Simulation summary

[r2SCAN+rVV10] Ga6Al2S9 (P3m1): density = 3.53 g/cm^3, energy above the convex hull of competing phases = 12 meV atom⁻¹, E_coh = 4.05 eV/atom
[PBE] hexagonal B₁₂Be₃Sc₅ (P6̄m2): density = 3.39 g/cm^3, energy above the convex hull of competing phases = 30 meV atom⁻¹, E_coh = 5.94 eV/atom, Fermi-level density of states = 0.19 per eV per atom
[r2SCAN] tetragonal NdP₂Ru₂ (I4/mmm): density = 8.03 g/cm^3, energy above the convex hull of competing phases = -51 meV atom⁻¹, Fermi-level density of states = 0.38 per eV per atom
[r2SCAN] cubic Co₂H₆LiNb (Fm3̄m): density = 5.49 g/cm^3, E_coh = 3.22 eV/atom, Fermi-level density of states = 0.42 per eV per atom
[r2SCAN] monoclinic MoO₆W (Pc): density = 5.85 g/cm^3, energy above the convex hull of competing phases = 8 meV atom⁻¹, E_coh = 6.01 eV/atom
[r2SCAN] CaGaO2Cl (C2/m): density = 3.68 g/cm^3, energy above the convex hull of competing phases = -15 meV atom⁻¹, E_coh = 4.94 eV/atom
[r2SCAN+D4] rhombohedral C₃O₃N₃Cl₃ (trichloroisocyanuric acid) (R32): density = 1.90 g/cm^3, energy above the convex hull of competing phases = 319 meV atom⁻¹
[r2SCAN] orthorhombic AuLa₄LiO₈ (Cmmm): density = 7.13 g/cm^3, energy above the convex hull of competing phases = -25 meV atom⁻¹, E_coh = 6.08 eV/atom
[rev-vdW-DF2] hexagonal LaF₃ (lanthanum fluoride) (P6₃/mmc): density = 5.91 g/cm^3, energy above the convex hull of competing phases = 20 meV atom⁻¹ [measured: LaF3 (hexagonal, P-3c1): density 5.94 g/cm³]
[r2SCAN] monoclinic Na₄O₅S (C2/c): density = 2.73 g/cm^3, energy above the convex hull of competing phases = 218 meV atom⁻¹, E_coh = 3.73 eV/atom
[PBE] rhombohedral BK₃P₂ (R3̄c): density = 1.68 g/cm^3, energy above the convex hull of competing phases = 9 meV atom⁻¹, E_coh = 3.04 eV/atom [measured: BK3P2 (monoclinic): density 1.802 g/cm³ (single crystal, X-ray density)]
[r2SCAN] orthorhombic Ca₂Fe₂N₅Y (Immm): density = 4.64 g/cm^3, E_coh = 4.91 eV/atom, Fermi-level density of states = 0.36 per eV per atom
[r2SCAN] hexagonal BiCrO₃Sr₃ (P6₃/m): density = 5.52 g/cm^3, E_coh = 4.77 eV/atom
[r2SCAN+rVV10] PtGaSe3 (P3m1): density = 7.27 g/cm^3, energy above the convex hull of competing phases = 31 meV atom⁻¹, E_coh = 3.96 eV/atom
[r2SCAN] orthorhombic Pt₃Si: density = 17.16 g/cm^3, E_coh = 5.96 eV/atom, Fermi-level density of states = 0.23 per eV per atom [measured: density 17.19 g/cm³ (β, CFe3 type)]
[r2SCAN] NaLiTa2O6 (I4/mmm): density = 7.19 g/cm^3, E_coh = 6.45 eV/atom
[r2SCAN] orthorhombic CrLaSe₃ (Pnma): density = 6.23 g/cm^3, energy above the convex hull of competing phases = -13 meV atom⁻¹, E_coh = 4.60 eV/atom
[r2SCAN] Pt2CuGa4 (P4/mmm): density = 11.17 g/cm^3, E_coh = 4.26 eV/atom, Fermi-level density of states = 0.341 per eV per atom
[PBE] Na4BaTe3 (R-3m): density = 3.57 g/cm^3, energy above the convex hull of competing phases = 3 meV atom⁻¹, E_coh = 2.84 eV/atom
[r2SCAN] Ca2Ti3O8 (C2/m): density = 3.65 g/cm^3, energy above the convex hull of competing phases = 9 meV atom⁻¹, E_coh = 6.56 eV/atom
[r2SCAN] monoclinic CeMg₈Zn (Cm): density = 2.96 g/cm^3, energy above the convex hull of competing phases = 91 meV atom⁻¹, E_coh = 1.91 eV/atom, Fermi-level density of states = 0.57 per eV per atom
[r2SCAN] hexagonal CuHIn₃Lu₃Zn₂ (P6̄), no spin: density = 9.57 g/cm^3, E_coh = 3.41 eV/atom, Fermi-level density of states = 0.218 per eV per atom
[r2SCAN] hexagonal BBeF₅ (P6̄2c): density = 1.52 g/cm^3, E_coh = 5.24 eV/atom
[PBE] tetragonal B₃PrSi (I4₁/amd): density = 5.05 g/cm^3, energy above the convex hull of competing phases = 43 meV atom⁻¹, Fermi-level density of states = 0.27 per eV per atom
[r2SCAN] orthorhombic AuKS₂ (Pbam): density = 4.92 g/cm^3, energy above the convex hull of competing phases = 17 meV atom⁻¹, E_coh = 3.23 eV/atom
[r2SCAN] face-centered cubic potassium: density = 0.85 g/cm^3, energy above the convex hull of competing phases = 0 meV atom⁻¹, E_coh = 0.85 eV/atom, Fermi-level density of states = 0.73 per eV per atom [measured: K (Im-3m): cohesive energy 0.933 eV per atom (sublimation energy); K (cubic, Im-3m): density 0.86 g/cm³ (293 K)]
[r2SCAN] Mn2FeGe3 (Cmmm): density = 7.14 g/cm^3, energy above the convex hull of competing phases = 54 meV atom⁻¹, E_coh = 3.87 eV/atom, Fermi-level density of states = 0.38 per eV per atom
[r2SCAN+U] monoclinic MnO₄ScTi (C2/c): density = 4.19 g/cm^3
[r2SCAN] orthorhombic CuMnO₄Rh (Imma): density = 6.46 g/cm^3, energy above the convex hull of competing phases = -9 meV atom⁻¹, E_coh = 4.75 eV/atom
[PBE] orthorhombic CeOsSi₂ (Cmcm): density = 8.61 g/cm^3, energy above the convex hull of competing phases = 96 meV atom⁻¹, E_coh = 6.10 eV/atom, Fermi-level density of states = 1.25 per eV per atom
[PBE] tetragonal SeSiU (I4/mmm): density = 9.18 g/cm^3, energy above the convex hull of competing phases = 47 meV atom⁻¹, E_coh = 5.26 eV/atom, Fermi-level density of states = 0.76 per eV per atom [measured: SeSiU (tetragonal, P4/nmm): density 8.98 g/cm³ (X-ray density)]
[r2SCAN] trigonal B₂Be₂ScW (P3̄m1): density = 7.25 g/cm^3, energy above the convex hull of competing phases = 189 meV atom⁻¹, E_coh = 5.75 eV/atom, Fermi-level density of states = 0.30 per eV per atom